Formula, Symmetry, Case, Functional, Result
AuMn5Pt4, P4/mmm, magnetic moments reversed on every other (100) plane, DFT (r2SCAN), net magnetic moment 0.00 μB/atom
AlHfPdPt, F-43m, -, HISS, lowest optical phonon at the zone centre (negative if imaginary) 48.16 cm⁻¹